formula, space group, theory, ρ_calc [g/cm³], decomposition energy (negative if stable) [meV/atom], cohesive energy (E_coh) [eV per atom], N(E_F) [per eV per atom]
Pd13Sn2, "P-1, #2", r²SCAN, 11.61, -5, 4.28, 0.76